According to LDA, Ge substituting for Ga (site 1 of 4) in Ga4Te3S (P3m1) (under -2% of biaxial strain in the (0001) plane, 1 in 16) (remark: doubtful) has a cell spin magnetic moment of 0.000 Bohr magnetons and a largest atomic spin magnetic moment of 0.000 Bohr magnetons.

According to r2SCAN+D3(BJ), a (0001)-oriented surface of trigonal tellurium (P3121) (film 11.9 angstroms in thickness) has a work function of 5.61 eV. When Te (P3121) is measured, the work function is 4.7 eV (polycrystal, preferred literature value).

At the PBEsol level, Ga substituting for Si (next to 4 Co) in Co2NiSi6 (P-3m1) (1 in 24) shows a near-Fermi-level density of states (DOS, window half-width ≈ 0.4 eV) of 0.291 states/eV per atom.

According to PET-OMAD-S (machine-learned potential), a (100)-oriented surface of orthorhombic titanium monosilicide (Cmmm) (film 7.3 angstroms in thickness) has a surface formation energy of 1.64 J/m^2.

At the HSE06@PBE level, Al3P2As (Pmn21) shows a calculated smallest valence-to-conduction band gap at the same k-point of 2.006 eV.

According to PW91, a (111)-oriented surface of cubic strontium fluoride (film 6.8 angstroms in thickness) (remark: doubtful: it includes the strain energy of another functional's geometry) has a surface formation energy of 0.34 J/m^2. Experiment gives it a surface energy of 0.42 J/m² (single crystal, (111) face, cleavage).

At the PET-MAD-S 1.6 (machine-learned potential) level, La3Pt3In2Ga (Amm2) shows an E_form of -1.11 eV atom⁻¹.

According to LDA, rhombohedral ordered Na0.5Li0.5Ta0.5Nb0.5O3 (R3) (remark: doubtful: it includes the strain energy of another functional's geometry) has an E_form of -2.89 eV atom⁻¹.

According to PBE, a (100)-oriented surface of monoclinic PdCu5 (C2/m) (film 12.7 angstroms in thickness) has a surface formation energy of 1.42 J/m^2.

At the PET-OMat-S (machine-learned potential) level, an isolated sheet of ordered Al0.25Ga0.75N shows a maximum zone-centre vibrational frequency of the computational cell of 833.9 cm^-1.

According to PBE+D3(BJ), a Cl dopant on a Se site in orthorhombic silicon diselenide (Ibam) (dopant: Cl, 25%) has a lattice parameter along the a axis of 5.650 angstrom, a b lattice parameter of 9.736 angstrom, a c of 6.348 angstrom, an average distance from the dopant site to its 2 nearest neighbors of 2.661 angstrom and a volumetric strain based on volume per atom of 5.420 %.

At the LDA level, hexagonal dinickel phosphide (P-62m) shows a near-Fermi-level density of states (DOS, window half-width ≈ 0.4 eV) of 0.556 states/eV per atom.